{"formula": "aqueous cleavage of the Si-O bond of Si((CH2)3NH2)(OH)2-OSiH3 (a cluster model of a low-k film or a silane's monolayer) by HF", "case": "3 additional explicit water molecules, 1 M etchant, associative mechanism", "xc": "LC-ωPBE-D3(BJ)/SMD//B3LYP-D4", "remark": "this method missed its lab check", "ΔG‡(25 °C, largest rise from reactants or any earlier minimum) [kJ mol⁻¹]": 58.0, "log10 of the Eyring rate constant per bond (s⁻¹) at 25 °C and 1 M etchant": 2.6}